First-principles data

r2SCAN+rVV10 run on SiOCH, modeled as methylated amorphous SiO2 with 2.8 Si-CH3 and 1.4 OH per nm², triethylaluminium adsorbed, simulation cell cross-section 1.45 nm² (remark: one patch of a glass that a learned potential made; the slab may have a lower form) finished: shortest Al–O distance between the molecule and the surface (Al in the molecule, O in the surface) = 2.02 Å, net QTAIM (Bader) charge of the adsorbed species = 0.03 e